Calculated properties

a-HfO2/a-InGaZnO4 stack, O atom (bonded to 1 H at 0.98 Å, 1 Ga at 1.96 Å, 1 Zn at 1.97 Å and 1 In at 2.26 Å; bonded to the added H; 4.9 Å into the amorphous InGaZnO4 from the interface) at an O vacancy with added 2 H (charge +4; 5.5 Å into the amorphous InGaZnO4 from the interface) in a stack by r2SCAN ΔSCF on HSE06 geometries (remark: atoms' shifts narrowly missed their lab check; one small model of the interface; includes a wider rearrangement of the stack; atoms move off their sites; the passivant doesn't stay bonded at the defect) → O 1s XPS peak shift toward higher binding energy from the average position inside the amorphous InGaZnO4 before the defect is introduced 1.96 eV
clean Ir(111) surface, O atom (in C10H9Co2O4; bonded to C; O-C 1.17 Å; one of 2 alike) of reacted dicobalt hexacarbonyl tert-butylacetylene (split into C10H9Co2O4 (on Ir), 2 × CO (on Ir) and H (on Ir)), surface coverage 0.63 nm⁻² by PBEsol ΔSCF on r2SCAN+rVV10 geometries (remark: not checked against measurements; other products may be lower) → ΔEB(O 1s) + Φ(adsorbate-free surface), relative to gaseous Co2(CO)6(HC≡CtBu), O bonded to C -2.89 eV
α-quartz SiO2, Ge(Si)–Li(i) center, charge +1, atom: O with 1 Si at 1.64 Å, 1 Ge at 1.77 Å and 1 Li at 1.93 Å, 1.8 Å from the defect by HSE06 ΔSCF on r2SCAN geometries (remark: such values missed their lab check) → O 1s core-level binding energy shift from the defect-free crystal 1.27 eV
amorphous In-Ga-O with In:Ga = 1:5, O atom (neighbours Ga at 1.85 Å (which has 5 O), Ga at 1.86 Å (3 O), Ga at 1.88 Å (5 O); 2.91 Å from the defect) at interstitial H (charge -1; as H on metal; nearest metals Ga at 1.5 Å, Ga at 2.2 Å, Ga at 2.6 Å, Ga at 3.2 Å and Ga at 3.3 Å) by LAK ΔSCF on r2SCAN geometries (remark: not checked against measurements; a learned potential made the glass; usually not the lowest form at this charge; without the cell's charged background, about 0.2 eV higher per unit of positive charge) → core-electron binding energy shift ΔCEBE of O 1s from the O mean in the defect-free film 0.09 eV
amorphous In-Zn oxide (In:Zn = 2:1), O atom (neighbours In at 2.08 Å (which has 6 O), In at 2.10 Å (5 O), In at 2.23 Å (3 O); 2.43 Å from the defect) at an O vacancy with one H 3.1 Å away (charge -1; as H on metal; the missing O was bonded to 3 In; the metals nearest to the vacant site are In at 1.5 Å, In at 2.1 Å, In at 2.4 Å, Zn at 2.4 Å and In at 3.6 Å) by r2SCAN ΔSCF (remark: not checked against measurements; a learned potential made the glass; it may ionize in a larger cell; metals trap two of the electrons, and in HSE06 such forms are almost never as stable as charge +1; includes a lasting rearrangement of the glass; without the cell's charged background, about 0.2 eV higher per unit of positive charge) → core-electron binding energy shift ΔCEBE of O 1s from the O mean in the defect-free film -0.68 eV
amorphous indium gallium zinc oxide with an atomic ratio of In:Ga:Zn = 1:4:1, O atom (neighbours Ga at 1.82 Å (which has 4 O), Ga at 1.90 Å (5 O), Ga at 1.96 Å (5 O); 2.24 Å from the defect) at an O vacancy holding one H (charge +1; as H on metal; the missing O was bonded to 1 In and 3 Ga; nearest metals Ga at 1.9 Å, Ga at 2.1 Å, Ga at 2.5 Å, In at 2.5 Å and Ga at 3.2 Å) by r2SCAN ΔSCF (remark: not checked against measurements; a learned potential made the glass; without the cell's charged background, about 0.2 eV higher per unit of positive charge) → core-electron binding energy shift ΔCEBE of O 1s from the O mean in the defect-free film 0.17 eV
amorphous In-Ga-Zn oxide (In:Ga:Zn = 1:2:1), O atom (neighbours Ga at 1.82 Å (which has 4 O), Ga at 1.87 Å (4 O), In at 2.24 Å (6 O); 2.72 Å from the defect) at an O vacancy holding one H (charge +1; as H on metal; the missing O was bonded to 2 Ga and 1 Zn; nearest metals Ga at 1.6 Å, Zn at 2.6 Å, Ga at 2.7 Å, Ga at 2.9 Å and Ga at 3.1 Å) by HSE06 ΔSCF on r2SCAN geometries (remark: not checked against measurements; a learned potential made the glass; without the cell's charged background, about 0.2 eV higher per unit of positive charge) → core-electron binding energy shift ΔCEBE of O 1s from the O mean in the defect-free film 0.54 eV
a-ZrO2/a-Al2O3 stack, O atom (bonded to 3 Al at 1.78 to 1.95 Å; 2.8 Å from the defect's centre; 2.8 Å into the amorphous Al2O3 from the interface) at an O vacancy (charge 0; 4.2 Å into the amorphous Al2O3 from the interface) in a stack by r2SCAN ΔSCF on HSE06 geometries (remark: atoms' shifts narrowly missed their lab check; one small model of the interface) → O 1s CLS vs. the same atom with the defect absent 0.03 eV
hydrogen-free diamond(100) (2×1) symmetric-dimer surface, O atom (in OH; bonded to H, and to C of the surface) of reacted H2O (split into OH (on C) and H (on C)), surface coverage 0.99 nm⁻² by HSE06 ΔSCF on r2SCAN+rVV10 geometries (remark: not checked against measurements; other products may be lower) → XPS chemical shift of O 1s vs. O bonded to 2 H in H2O(g) -1.79 eV
SiO2 on the polar planes of SiC (4H polytype), O atom (bonded to 3 Si at 1.89 to 1.92 Å; 0.3 Å from the defect's centre; 0.9 Å into the 4H-SiC from the interface at the Si face (0001) of 4H-SiC) at a C vacancy (charge +2; 1.3 Å into the 4H-SiC from the interface at the Si face (0001) of 4H-SiC) in a stack by HSE06 ΔSCF (remark: atoms' shifts narrowly missed their lab check; one small model of the interface; atoms move off their sites; includes this model's interface dipole) → O 1s XPS peak shift toward higher binding energy from the average position inside the amorphous SiO2 before the defect is introduced 1.66 eV
Si4O5N2/Si(001), O atom (bonded to 2 Si at 1.61 to 1.65 Å with an angle of 153°; 2.4 Å from the defect's centre; 0.3 Å into the amorphous Si4O5N2 from the interface) at interstitial H (charge -1; 1.0 Å into the Si from the interface) in a stack by PBEsol ΔSCF on HSE06 geometries (remark: atoms' shifts narrowly missed their lab check; one small model of the interface; a bond of the stack has broken) → O 1s XPS peak shift toward higher binding energy from the average position inside the amorphous Si4O5N2 before the defect is introduced -1.17 eV, O 1s binding energy shift due to initial-state effects, relative to the line averaged over the interior of the amorphous Si4O5N2 before the defect is introduced -0.39 eV, final-state contribution to the O 1s core-level shift relative to the mean line inside defect-free amorphous Si4O5N2 -0.78 eV
a-HfO2/a-InGa3Zn2O8 stack, O atom (bonded to 1 H at 0.97 Å and 2 Ga at 1.83 to 1.99 Å; bonded to the added H; 3.1 Å into the amorphous InGa3Zn2O8 from the interface) at Sn on Ga's site with added H (charge +2; 2.3 Å into the amorphous InGa3Zn2O8 from the interface) in a stack by r2SCAN ΔSCF on HSE06 geometries (remark: atoms' shifts narrowly missed their lab check; one small model of the interface; includes a wider rearrangement of the stack; atoms move off their sites) → O 1s CLS vs. the same atom with the defect absent 1.57 eV
Al2O3 on the cation-terminated In0.5Ga0.5As(001) surface, O atom (bonded to 1 Al at 1.80 Å, 1 Ga at 2.00 Å and 1 In at 2.14 Å; 5.0 Å from the defect's centre; 0.1 Å into the amorphous Al2O3 from the interface) at an O vacancy (charge 0; at the interface) in a stack by HSE06 ΔSCF (remark: atoms' shifts narrowly missed their lab check; one small model of the interface; the alloy is an ordered stand-in; includes a wider rearrangement of the stack; its carriers may lie in a trap of the stack's own; atoms move off their sites) → O 1s CLS vs. the same atom with the defect absent 0.87 eV
HfSiO4 in I41/amd, P on Si's site next to interstitial H, charge -2, atom: O with 1 P at 1.60 Å and 2 Hf at 2.16 to 2.34 Å, 1.6 Å from the defect by HSE06 ΔSCF on r2SCAN geometries (remark: such values missed their lab check) → O 1s core-level binding energy shift from the defect-free crystal -0.31 eV
a-Al2O3/a-InGaZn4O7 stack, O atom (bonded to 3 Al at 1.74 to 1.91 Å and 1 Zn at 2.05 Å; 2.4 Å from the defect's centre; 2.1 Å into the amorphous Al2O3 from the interface) at an O vacancy (charge 0; 0.1 Å into the amorphous Al2O3 from the interface) in a stack by r2SCAN ΔSCF on HSE06 geometries (remark: atoms' shifts narrowly missed their lab check; one small model of the interface; includes a wider rearrangement of the stack) → O 1s XPS peak shift toward higher binding energy from the average position inside the amorphous Al2O3 before the defect is introduced -0.04 eV
gaseous tert-butanol (tBuOH), O atom (bonded to H and C), isolated-molecule calculation by all-electron r2SCAN ΔSCF on r2SCAN+rVV10 geometries → XPS chemical shift of O 1s vs. O bonded to 2 H in H2O(g) -1.60 eV
amorphous Ga-Zn-O with Ga:Zn = 1:1, O atom (neighbours Ga at 1.83 Å (which has 4 O), Ga at 1.90 Å (4 O), Ga at 1.93 Å (5 O)), defect-free quenched configuration #7 by HSE06 ΔSCF on r2SCAN geometries (remark: not checked against measurements; a learned potential made the glass) → core-electron binding energy shift ΔCEBE of O 1s from the O mean in the defect-free film 0.51 eV
Al2O3-on-Al0.25Ga0.75N heterostructure with (0001) substrate orientation, O atom (bonded to 2 Al at 1.82 to 1.86 Å and 1 Ga at 2.06 Å; 2.8 Å from the defect's centre; 0.8 Å into the amorphous Al2O3 from the interface at the Ga face (0001) of Al0.25Ga0.75N) at an N vacancy with added F (charge 0; 0.6 Å into the Al0.25Ga0.75N from the interface at the Ga face (0001) of Al0.25Ga0.75N) in a stack by HSE06 ΔSCF (remark: atoms' shifts narrowly missed their lab check; one small model of the interface; the glass has partly ordered) → O 1s CLS vs. the same atom with the defect absent -0.38 eV
monoclinic ZrO2 in P21/c, No. 14, Cl(O)–Si(Zr) center, charge +1, on the O site with 3 Zr at 2.05 to 2.16 Å, atom: O with 1 Si at 1.71 Å and 3 Zr at 2.14 to 2.32 Å, 1.7 Å from the defect by HSE06 ΔSCF on r2SCAN geometries (remark: such values missed their lab check) → O 1s core-level shift relative to the same site in the perfect crystal 1.05 eV, O 1s XPS chemical shift vs. the mean of all oxygen sites in the defect-free crystal 1.30 eV
a-Al2O3/a-In3GaZn2O8 stack, O atom (bonded to 2 Al at 1.74 to 1.78 Å with an angle of 121°; 2.4 Å from the defect's centre; 0.4 Å into the amorphous In3GaZn2O8 from the interface) at C on O's site with added H (charge +5; 0.7 Å into the amorphous In3GaZn2O8 from the interface) in a stack by HSE06 ΔSCF (remark: atoms' shifts narrowly missed their lab check; one small model of the interface; includes a wider rearrangement of the stack; an unsure alignment; atoms move off their sites) → O 1s XPS peak shift toward higher binding energy from the average position inside the amorphous In3GaZn2O8 before the defect is introduced 0.03 eV
β-Ga2O3, Ca(Ga)–In(Ga) center, charge -1, on the Ga site with 6 O at 1.94 to 2.07 Å, atom: O with 2 Ga at 1.83 to 2.00 Å, 1 In at 2.17 Å and 1 Ca at 2.27 Å, 2.2 Å from the defect by PBEsol ΔSCF on r2SCAN geometries (remark: such values missed their lab check) → O 1s core-level shift relative to the same site in the perfect crystal -0.80 eV, O 1s XPS chemical shift vs. the mean of all oxygen sites in the defect-free crystal -0.69 eV
amorphous InGaZnO4 (cooled at 3 K/ps), random atom, defect-free by r2SCAN ΔSCF (remark: not checked against measurements; a learned potential made the glass) → O 1s XPS binding energy shift from the oxygen average of the defect-free film, mean of the 7 sites coordinated to 1 In and 2 Ga 0.18 eV, O 1s BE shift vs. the defect-free film's O mean (average of the 8 sites with 1 In, 1 Ga, and 1 Zn nearest neighbors) -0.15 eV, O 1s XPS binding energy shift from the oxygen average of the defect-free film, mean of the 3 sites coordinated to 1 In and 3 Zn -0.09 eV, mean Zn 2p binding energy of 16 sites minus that of all Zn atoms in the defect-free film 0.02 eV, Zn 2p binding energy minus its mean over Zn atoms in the defect-free film, lowest of 16 sites -0.59 eV
Al2O3-on-GaN heterostructure with (0001) substrate orientation, O atom (bonded to 1 H at 1.00 Å, 1 Al at 1.84 Å and 1 Ga at 1.93 Å; bonded to the added H; 0.8 Å into the amorphous Al2O3 from the interface at the Ga face (0001) of GaN) at an O vacancy with added 2 H (charge +4; 1.7 Å into the amorphous Al2O3 from the interface at the Ga face (0001) of GaN) in a stack by HSE06 ΔSCF (remark: atoms' shifts narrowly missed their lab check; one small model of the interface; the glass has partly ordered; includes a wider rearrangement of the stack; the passivant doesn't stay bonded at the defect) → O 1s CLS vs. the same atom with the defect absent 3.23 eV
baddeleyite-type HfO2, C(O)–Lu(Hf) center, charge +3, on the O site with 3 Hf at 2.04 to 2.14 Å, atom: O with 3 Hf at 2.13 to 2.25 Å and 1 Lu at 2.21 Å, 2.2 Å from the defect by PBEsol ΔSCF on r2SCAN geometries (remark: such values missed their lab check) → O 1s core-level shift relative to the same site in the perfect crystal 0.79 eV, O 1s XPS chemical shift vs. the mean of all oxygen sites in the defect-free crystal 1.02 eV
amorphous Ga-Zn-O with Ga:Zn = 2:1, O atom (neighbours Ga at 1.84 Å (which has 4 O), Ga at 1.95 Å (3 O), Zn at 2.03 Å (4 O), Zn at 2.38 Å (5 O); 3.26 Å from the defect) at an O vacancy (charge 0; the missing O was bonded to 2 Ga and 1 Zn; nearest metals Ga at 1.5 Å, Ga at 1.5 Å, Zn at 2.3 Å, Ga at 2.9 Å and Ga at 3.3 Å) by LAK ΔSCF on r2SCAN geometries (remark: not checked against measurements; a learned potential made the glass) → core-electron binding energy shift ΔCEBE of O 1s from the O mean in the defect-free film -0.14 eV
amorphous indium gallium zinc oxide with an atomic ratio of In:Ga:Zn = 1:1:2, O atom (neighbours Zn at 1.90 Å (which has 3 O), Ga at 1.90 Å (4 O), Zn at 2.02 Å (4 O); 3.12 Å from the defect) at an O vacancy with one H 3.7 Å away (charge -1; as H on metal; the missing O was bonded to 2 Ga and 1 Zn; the metals nearest to the vacant site are Zn at 1.4 Å, In at 1.9 Å, Zn at 2.3 Å, Ga at 3.0 Å and Zn at 3.3 Å) by r2SCAN ΔSCF (remark: not checked against measurements; a learned potential made the glass; metals trap two of the electrons, and in HSE06 such forms are almost never as stable as charge +1; without the cell's charged background, about 0.2 eV higher per unit of positive charge) → core-electron binding energy shift ΔCEBE of O 1s from the O mean in the defect-free film 0.03 eV
ordered Hf0.5Zr0.5O2 in Pc, No. 7, Si(Hf)–W(Hf) center, polar orthorhombic phase, Hf and Zr in alternate (001) planes, charge +2, atom: O with 1 W at 1.85 Å, 2 Zr at 2.10 to 2.20 Å and 1 O at 2.39 Å, 1.9 Å from the defect by HSE06 ΔSCF on r2SCAN geometries (remark: such values missed their lab check) → O 1s core-level shift relative to the same site in the perfect crystal 0.60 eV, O 1s XPS chemical shift vs. the mean of all oxygen sites in the defect-free crystal 0.85 eV
amorphous Al2O3 on bixbyite In2O3(001), O atom (bonded to 1 H at 0.98 Å, 1 Fe at 2.18 Å and 2 In at 2.32 to 2.37 Å; bonded to the added H and Fe; 4.5 Å into the bixbyite In2O3 from the interface) at Fe on In's site with added H (charge +1; spin moment 5 μB; 3.8 Å into the bixbyite In2O3 from the interface) in a stack by r2SCAN ΔSCF on HSE06 geometries (remark: atoms' shifts narrowly missed their lab check; one small model of the interface; the mean of any spin-split line) → O 1s CLS vs. the same atom with the defect absent 1.93 eV
amorphous In-Ga-Zn oxide (In:Ga:Zn = 2:1:2), O atom (neighbours Ga at 1.81 Å (which has 4 O), Zn at 2.06 Å (3 O), In at 2.44 Å (6 O), In at 2.44 Å (6 O); 3.13 Å from the defect) at an O vacancy with one H 2.1 Å away (charge -1; as H on metal; the missing O was bonded to 3 In and 1 Zn; the metals nearest to the vacant site are Zn at 1.7 Å, In at 1.7 Å, In at 2.1 Å, In at 2.6 Å and Zn at 3.6 Å) by HSE06 ΔSCF on r2SCAN geometries (remark: not checked against measurements; a learned potential made the glass; it may ionize in a larger cell; metals trap two of the electrons, and in HSE06 such forms are almost never as stable as charge +1; without the cell's charged background, about 0.2 eV higher per unit of positive charge) → core-electron binding energy shift ΔCEBE of O 1s from the O mean in the defect-free film 0.11 eV
monoclinic HfO2(010) between TiN(001) electrodes, O atom (bonded to 2 Hf at 2.01 to 2.04 Å and 1 Ti at 2.14 Å; 3.0 Å from the defect's centre; 2.1 Å into the monoclinic HfO2(010) from the electrode's outer plane) at Al on Hf's site (3.3 Å into the monoclinic HfO2(010) from the electrode's outer plane) in a stack by r2SCAN ΔSCF (remark: atoms' shifts narrowly missed their lab check; one small model of the interface; the stack has a lower, rebuilt form; the shift's zero is unsure by a few tenths of an eV) → O 1s XPS chemical shift relative to the average binding energy 3–5.5 Å from the metal electrode in defect-free monoclinic HfO2(010) -0.52 eV
a-Al2O3/a-InGa3Zn2O8 stack, O atom (bonded to 2 Al at 1.80 to 1.88 Å, 1 Ga at 1.86 Å and 1 Zn at 1.99 Å; 4.6 Å from the defect's centre; 0.1 Å into the amorphous Al2O3 from the interface) at an O vacancy (charge +2; 0.2 Å into the amorphous InGa3Zn2O8 from the interface) in a stack by HSE06 ΔSCF (remark: atoms' shifts narrowly missed their lab check; one small model of the interface; includes a wider rearrangement of the stack) → O 1s CLS vs. the same atom with the defect absent 1.16 eV
(0001)-oriented β-Si3N4 with surface concentrations of 6.0 × 10¹⁴ NH2/cm² and 6.0 × 10¹⁴ NH/cm², O atom (in Cl2OV; bonded to V) of the adsorbed product of the step N-H* + VOCl3 → N-VOCl2* + HCl, surface coverage 0.67 nm⁻² by PBEsol ΔSCF on r2SCAN+rVV10 geometries (remark: not checked against measurements; the product may have lower forms; less sure, as electrons probably drifted into a level that the hole pulls down) → O 1s XPS chemical shift referenced to the O atom bonded to V in the free VOCl3 molecule -3.48 eV